Calculated properties

amorphous-phase As2Se3, one CO molecule by r2SCAN+rVV10 (remark: not checked against measurements; a learned potential made the glass; in some cells a lower path may be missing, or one of the path's saddles is unconfirmed, so the barrier may be too low) => barrier to permeation (highest point of the easiest path through the glass, relative to the free gas, median over 5 cells) 0.84 eV, barrier to permeation with zero-point energy (highest point of the easiest path through the glass, relative to the free gas, median over 5 cells) 0.87 eV, barrier to diffusion (highest point of the easiest path through the glass, relative to the lowest site, median over 5 cells) 0.95 eV, barrier to diffusion with zero-point energy (highest point of the easiest path through the glass, relative to the lowest site, median over 5 cells) 0.95 eV
amorphous-phase GeSe2, one Xe atom by r2SCAN on r2SCAN+rVV10 geometries (remark: not checked against measurements; a learned potential made the glass; in some cells what the saddle joins is unconfirmed, or counted from a lower form of the glass, or the top is approximate, as no saddle converged) => barrier to permeation (highest point of the easiest path through the glass, relative to the free gas, median over 5 cells) 1.61 eV, barrier to diffusion (highest point of the easiest path through the glass, relative to the lowest site, median over 5 cells) 1.33 eV
amorphous-phase MgAl2O4, one Kr atom by rev-vdW-DF2 on r2SCAN+rVV10 geometries (remark: not checked against measurements; a learned potential made the glass; in some cells a lower path may be missing, or the top is approximate, as no saddle converged) => barrier to permeation (highest point of the easiest path through the glass, relative to the free gas, median over 5 cells) 5.78 eV, barrier to diffusion (highest point of the easiest path through the glass, relative to the lowest site, median over 5 cells) 4.08 eV
amorphous-phase Hf2Si2O5N2, one He atom by PBE0-D3(BJ) on r2SCAN+rVV10 geometries (remark: not checked against measurements; a learned potential made the glass) => barrier to permeation (highest point of the easiest path through the glass, relative to the free gas, median over 5 cells) 0.81 eV
amorphous-phase SnO2, one Ne atom, at one cell's bottleneck, in a ring of 5 Sn and 5 O atoms, centred 1.67 Å from the nearest atom of the undisturbed glass, closest contact Ne to O 2.22 Å by PBE0-D3(BJ) on r2SCAN+rVV10 geometries (remark: not checked against measurements; a learned potential made the glass) => barrier to permeation (highest point of the easiest path through the glass, relative to the free gas) 1.90 eV, barrier to diffusion (highest point of the easiest path through the glass, relative to the lowest site) 1.56 eV
amorphous-phase La2Si2O7, one He atom, at one cell's bottleneck, in a ring of 3 La, 1 Si and 4 O atoms, centred 1.54 Å from the nearest atom of the undisturbed glass, closest contact He to O 2.30 Å by PBE0-D3(BJ) on r2SCAN+rVV10 geometries (remark: not checked against measurements; a learned potential made the glass; bonds of the glass change) => barrier to permeation (highest point of the easiest path through the glass, relative to the free gas) 0.96 eV, barrier to diffusion (highest point of the easiest path through the glass, relative to the lowest site) 1.01 eV
x = 1.75 composition of a-SiOₓ modeled by Si40O70, one HF molecule by PBE0-D3(BJ) on r2SCAN+rVV10 geometries (remark: not checked against measurements; the glass is a bond-switching model; in some cells one of the path's saddles is unconfirmed, so the barrier may be too low) => barrier to permeation (highest point of the easiest path through the glass, relative to the free gas, median over 5 cells) 0.20 eV, barrier to diffusion (highest point of the easiest path through the glass, relative to the lowest site, median over 5 cells) 0.57 eV
amorphous-phase InGaZnO4, one Ar atom, at one cell's bottleneck, in a ring of 3 Ga, 1 In, 1 Zn and 5 O atoms, centred 1.09 Å from the nearest atom of the undisturbed glass, closest contact Ar to O 2.53 Å by r2SCAN+rVV10 (remark: not checked against measurements; a learned potential made the glass; bonds of the glass change; a lower path may be missing; the top is approximate, as no saddle converged) => barrier to permeation (highest point of the easiest path through the glass, relative to the free gas) 4.00 eV, barrier to diffusion (highest point of the easiest path through the glass, relative to the lowest site) 2.71 eV, zero-point correction to the barrier to permeation 0.03 eV
amorphous GeO2, one H2O molecule, at one cell's bottleneck, centred 2.01 Å from the nearest atom of the undisturbed glass, closest contact H to O 1.93 Å by r2SCAN+rVV10 (remark: not checked against measurements; a learned potential made the glass; one of the path's saddles is unconfirmed, so the barrier may be too low; a lower path may be missing) => barrier to permeation (highest point of the easiest path through the glass, relative to the free gas) -0.20 eV, barrier to diffusion (highest point of the easiest path through the glass, relative to the lowest site) 1.16 eV, zero-point correction to the barrier to permeation 0.10 eV
amorphous Na2Si2O5, one Ar atom, at one cell's bottleneck, in a ring of 4 Na, 3 Si and 7 O atoms, centred 0.98 Å from the nearest atom of the undisturbed glass, closest contact Ar to O 2.71 Å by r2SCAN on r2SCAN+rVV10 geometries (remark: not checked against measurements; a learned potential made the glass; bonds of the glass change) => barrier to permeation (highest point of the easiest path through the glass, relative to the free gas) 1.85 eV, barrier to diffusion (highest point of the easiest path through the glass, relative to the lowest site) 1.59 eV
borosilicate glass with an atomic ratio B:Si = 4:15 (modeled as Si30B8O72), one CO2 molecule, at one cell's bottleneck, in a ring of 9 Si, 1 B and 10 O atoms, centred 1.81 Å from the nearest atom of the undisturbed glass, closest contact C to O 2.49 Å by PBE0-D3(BJ) on r2SCAN+rVV10 geometries (remark: not checked against measurements; the glass is a bond-switching model) => barrier to permeation (highest point of the easiest path through the glass, relative to the free gas) 0.73 eV, barrier to diffusion (highest point of the easiest path through the glass, relative to the lowest site) 1.18 eV
amorphous SiOₓ with x = 1.5 (modelled as Si44O66), one Ar atom, at one cell's bottleneck, in a ring of 7 Si and 5 O atoms, centred 1.96 Å from the nearest atom of the undisturbed glass, closest contact Ar to O 2.54 Å by PBE0-D3(BJ) on r2SCAN+rVV10 geometries (remark: not checked against measurements; the glass is a bond-switching model) => barrier to permeation (highest point of the easiest path through the glass, relative to the free gas) 1.72 eV, barrier to diffusion (highest point of the easiest path through the glass, relative to the lowest site) 1.93 eV
B/P co-doped amorphous silica (3 B and 2 P per 14 Si, Si28B6P4O75 supercell), one HF molecule, at one cell's bottleneck, in a ring of 7 Si, 1 B, 3 P and 11 O atoms, centred 2.33 Å from the nearest atom of the undisturbed glass, closest contact H to O 1.65 Å by r2SCAN on r2SCAN+rVV10 geometries (remark: not checked against measurements; the glass is a bond-switching model; for the intact gas, which may also react with the glass) => barrier to permeation (highest point of the easiest path through the glass, relative to the free gas) -0.06 eV, barrier to diffusion (highest point of the easiest path through the glass, relative to the lowest site) 0.70 eV
amorphous GeS2, one Ne atom, at one cell's bottleneck, centred 2.5 Å from the nearest atom of the undisturbed glass, closest contact Ne to S 2.80 Å by r2SCAN on r2SCAN+rVV10 geometries (remark: not checked against measurements; a learned potential made the glass; the top is approximate, as no saddle converged) => barrier to permeation (highest point of the easiest path through the glass, relative to the free gas) 0.40 eV, barrier to diffusion (highest point of the easiest path through the glass, relative to the lowest site) 0.45 eV
amorphous-phase MgSiO3, one He atom, at one cell's bottleneck, in a ring of 3 Mg, 3 Si and 6 O atoms, centred 1.73 Å from the nearest atom of the undisturbed glass, closest contact He to Mg 1.93 Å by rev-vdW-DF2 on r2SCAN+rVV10 geometries (remark: not checked against measurements; a learned potential made the glass) => barrier to permeation (highest point of the easiest path through the glass, relative to the free gas) 1.23 eV, barrier to diffusion (highest point of the easiest path through the glass, relative to the lowest site) 1.18 eV
amorphous CaMgSi2O6, one Ar atom, at one cell's bottleneck, in a ring of 1 Ca, 2 Mg, 3 Si and 6 O atoms, centred 1.53 Å from the nearest atom of the undisturbed glass, closest contact Ar to O 2.50 Å by rev-vdW-DF2 on r2SCAN+rVV10 geometries (remark: not checked against measurements; a learned potential made the glass; bonds of the glass change) => barrier to permeation (highest point of the easiest path through the glass, relative to the free gas) 3.62 eV, barrier to diffusion (highest point of the easiest path through the glass, relative to the lowest site) 2.81 eV
amorphous-phase TiSi2O6, one Ar atom by r2SCAN on r2SCAN+rVV10 geometries (remark: not checked against measurements; a learned potential made the glass) => barrier to permeation (highest point of the easiest path through the glass, relative to the free gas, median over 5 cells) 1.56 eV
normal-density amorphous SiO2 generated by bond switching, one NO molecule, at one cell's bottleneck, in a ring of 9 Si and 9 O atoms, centred 2.1 Å from the nearest atom of the undisturbed glass, closest contact N to O 2.42 Å by PBE0-D3(BJ) on r2SCAN+rVV10 geometries (remark: not checked against measurements; the glass is a bond-switching model; the search can miss sites where the gas takes an electron or reacts) => barrier to permeation (highest point of the easiest path through the glass, relative to the free gas) 0.79 eV, barrier to diffusion (highest point of the easiest path through the glass, relative to the lowest site) 1.06 eV
amorphous-phase Ta2O5, one Ne atom, at one cell's bottleneck, in a ring of 5 Ta and 5 O atoms, centred 1.5 Å from the nearest atom of the undisturbed glass, closest contact Ne to O 2.29 Å by rev-vdW-DF2 on r2SCAN+rVV10 geometries (remark: not checked against measurements; a learned potential made the glass; the top is approximate, as no saddle converged) => barrier to permeation (highest point of the easiest path through the glass, relative to the free gas) 1.44 eV, barrier to diffusion (highest point of the easiest path through the glass, relative to the lowest site) 1.39 eV
amorphous-phase Y2O3, one triplet O2 molecule, at one cell's bottleneck, centred 1.6 Å from the nearest atom of the undisturbed glass, closest contact O to O 2.18 Å by PBE0-D3(BJ) on r2SCAN+rVV10 geometries (remark: not checked against measurements; a learned potential made the glass; bonds of the glass change; the search can miss sites where the gas takes an electron or reacts; for the intact gas, which may also react with the glass; the gas reacts beyond the saddle; counted from a lower form of the glass; the gas is partly an ion, which semilocal DFT favours; some of the gas's spin passes to the glass; one of the path's saddles is unconfirmed, so the barrier may be too low; a lower path may be missing) => barrier to permeation (highest point of the easiest path through the glass, relative to the free gas) 2.99 eV, barrier to diffusion (highest point of the easiest path through the glass, relative to the lowest site) 2.20 eV
amorphous-phase Sc2O3, one He atom, at one cell's bottleneck, in a ring of 4 Sc and 4 O atoms, centred 1.51 Å from the nearest atom of the undisturbed glass, closest contact He to Sc 2.15 Å by r2SCAN+rVV10 (remark: not checked against measurements; a learned potential made the glass; bonds of the glass change; a lower path may be missing) => barrier to permeation (highest point of the easiest path through the glass, relative to the free gas) 1.85 eV, barrier to diffusion (highest point of the easiest path through the glass, relative to the lowest site) 1.60 eV, zero-point correction to the barrier to permeation 0.07 eV
amorphous Y2Si2O7, one N2 molecule, at one cell's bottleneck, in a ring of 2 Y, 3 Si and 5 O atoms, centred 1.71 Å from the nearest atom of the undisturbed glass, closest contact N to O 2.18 Å by rev-vdW-DF2 on r2SCAN+rVV10 geometries (remark: not checked against measurements; a learned potential made the glass) => barrier to permeation (highest point of the easiest path through the glass, relative to the free gas) 2.63 eV, barrier to diffusion (highest point of the easiest path through the glass, relative to the lowest site) 2.25 eV
amorphous-phase ZrSiO4, one H2 molecule, at one cell's bottleneck, in a ring of 3 Zr, 2 Si and 5 O atoms, centred 1.6 Å from the nearest atom of the undisturbed glass, closest contact H to O 1.98 Å by rev-vdW-DF2 on r2SCAN+rVV10 geometries (remark: not checked against measurements; a learned potential made the glass; bonds of the glass change) => barrier to permeation (highest point of the easiest path through the glass, relative to the free gas) 1.02 eV, barrier to diffusion (highest point of the easiest path through the glass, relative to the lowest site) 1.15 eV
amorphous-phase Ta3N5, one He atom, at one cell's bottleneck, in a ring of 4 Ta and 4 N atoms, centred 1.84 Å from the nearest atom of the undisturbed glass, closest contact He to N 2.04 Å by PBE0-D3(BJ) on r2SCAN+rVV10 geometries (remark: not checked against measurements; a learned potential made the glass; bonds of the glass change) => barrier to permeation (highest point of the easiest path through the glass, relative to the free gas) 1.85 eV, barrier to diffusion (highest point of the easiest path through the glass, relative to the lowest site) 1.58 eV
amorphous Zr2Al2O7, one Ar atom by r2SCAN on r2SCAN+rVV10 geometries (remark: not checked against measurements; a learned potential made the glass; in some cells a lower path may be missing, or one of the path's saddles is unconfirmed, so the barrier may be too low) => barrier to permeation (highest point of the easiest path through the glass, relative to the free gas, median over 5 cells) 5.85 eV, barrier to diffusion (highest point of the easiest path through the glass, relative to the lowest site, median over 5 cells) 4.16 eV
silicon-rich amorphous SiN:H containing 13 at.% hydrogen (modeled as Si52N56H16), one N2 molecule, at one cell's bottleneck, in a ring of 6 Si and 3 N atoms, centred 1.44 Å from the nearest atom of the undisturbed glass, closest contact N to N 2.18 Å by r2SCAN on r2SCAN+rVV10 geometries (remark: not checked against measurements; the glass is a bond-switching model; for the intact gas, which may also react with the glass; the gas is partly an ion, which semilocal DFT favours) => barrier to permeation (highest point of the easiest path through the glass, relative to the free gas) 5.07 eV, barrier to diffusion (highest point of the easiest path through the glass, relative to the lowest site) 4.50 eV
amorphous-phase Al3O3N, one N2 molecule by r2SCAN+rVV10 (remark: not checked against measurements; a learned potential made the glass; for the intact gas, which may also react with the glass; in some cells the gas is partly an ion, which semilocal DFT favours, or one of the path's saddles is unconfirmed, so the barrier may be too low, or a lower path may be missing) => barrier to permeation (highest point of the easiest path through the glass, relative to the free gas, median over 5 cells) 4.91 eV, barrier to permeation with zero-point energy (highest point of the easiest path through the glass, relative to the free gas, median over 5 cells) 4.99 eV, barrier to diffusion (highest point of the easiest path through the glass, relative to the lowest site, median over 5 cells) 3.15 eV, barrier to diffusion with zero-point energy (highest point of the easiest path through the glass, relative to the lowest site, median over 5 cells) 3.16 eV